Benchmark for ErSBr (Pmmn)

Density
- calculated, rVV10: 5.371 g/cm³
- expt.: 5.39 g/cm³ (FeOCl type, X-ray density)